First-principles data

BaFeCm2S5 (I4cm); r2SCAN; net moment 10 μB per formula unit; magnetisation 0.57 T